Simulation summary

Sc on the Al site at the coincidence interface between Al₃Sc(111) and Ti-terminated TiN(111), one antisite in an interface area of 0.87 nm², surface-cell ratio 1:4, relative rotation 0°, mismatch accommodated in TiN (-3.4%, -3.4%); RPBE (remark: not checked against measurements; an idealized interface, with no sites tried inside the TiN); min E_seg vs. substitutional solute in bulk Al₃Sc (E_seg < 0: segregation favored) -0.06 eV
substitutional Ni on the Sc site at the Σ5 (210)[001] symmetric tilt grain boundary in L1₂-ordered Al₃Sc, 1 solute atom per 1.12 nm²; RPBE (remark: not checked against measurements; the solute relaxes over 1 Å off that site); min E_seg vs. substitutional solute in bulk Al₃Sc (E_seg < 0: segregation favored) -1.01 eV
S substituting for Al at the coincidence interface of Al3Sc(111) with Ta-terminated WC-type TaN(0001), substituting for Al 1.1 Å from the interface plane, one solute atom per 0.87 nm², matched at 1:4 surface cells, rotated by 0°, TaN strained by -1.6% and -1.6%; DFT-r2SCAN (remark: not checked against measurements; an idealized interface, with no sites tried inside the TaN); segregation energy relative to a substitutional site in bulk Al₃Sc (negative = favorable segregation) -0.33 eV
Al_Sc substitutional defect at the coincidence interface between Al₃Sc(111) and O-terminated SiO₂(0001) (α-quartz), one antisite in an interface area of 0.87 nm², surface-cell ratio 3:4, relative rotation 30°, mismatch accommodated in SiO₂ (1.7%, 1.7%); DFT-r2SCAN (remark: not checked against measurements; an idealized interface, with no sites tried inside the SiO2; the partner has distorted; a lower structure may exist; the antisite atom relaxes over 1 Å off that site); min E_seg vs. substitutional solute in bulk Al₃Sc (E_seg < 0: segregation favored) -1.11 eV
Al substituting for Sc at the coincidence interface of Al3Sc(111) with Si-terminated 3C-SiC(111), substituting on the most compressed Sc site, one antisite atom per 1.16 nm², matched at 4:13 surface cells, rotated by 13.9°, SiC strained by 4.1% and 4.1%; DFT-r2SCAN (remark: not checked against measurements; an idealized interface, with no sites tried inside the SiC); segregation energy relative to a substitutional site in bulk Al₃Sc (negative = favorable segregation) -1.34 eV
P replacing Al at the coincidence interface between Al₃Sc(111) and Ru(0001), Al-site substitution 1.4 Å from the interfacial plane, one impurity atom per 0.87 nm², supercell of 3:13 surface unit cells, 16.1° in-plane rotation, 2.7% and 2.7% strain applied to Ru; DFT-r2SCAN (remark: not checked against measurements; an idealized interface, with no sites tried inside the Ru); segregation energy relative to a substitutional site in bulk Al₃Sc (negative = favorable segregation) -0.55 eV
Cl substituting for Al at the metastable form of the coincidence interface of Al3Sc(111) with N-terminated wurtzite AlN(000-1), substitutional at the most loosely packed Al site, 1.16 nm² per solute, 4:13 supercell matching, rotation 13.9°, in-plane strain in AlN of 3.2% and 3.2%; DFT-r2SCAN (remark: not checked against measurements; an idealized interface, with no sites tried inside the AlN; the clean interface may be only metastable; the solute relaxes over 1 Å off that site); segregation energy relative to a substitutional site in bulk Al₃Sc (negative = favorable segregation) -2.29 eV